Simulation summary

## single Rh adatom at an A-type step on Rh(111) with Al in every other edge site
transition-state theory on RPBE with PBEsol's prefactor results
remark: the same calculation in r2SCAN+rVV10 missed its lab check on barriers; the added element's arrangement is assumed; only a scale, as the barrier is under 3 kT
hop frequency per pathway on the terrace at 400 °C: 1.6e+11 s⁻¹

## a single Ru adatom at an A step (with a square microfacet), with Zn in every third site of its edge, of Ru(0001)
transition-state theory on PBEsol results
remark: the same calculation in r2SCAN+rVV10 missed its lab check on barriers; the adatom is metastable, as it's lower once it enters or rearranges the surface; the added element's arrangement is assumed
hop frequency per pathway on the terrace at 25 °C: 0.014 s⁻¹
hop frequency per pathway on the terrace at 100 °C: 11 s⁻¹
hop frequency per pathway on the terrace at 250 °C: 21000 s⁻¹
hop frequency per pathway on the terrace at 400 °C: 1.4e+06 s⁻¹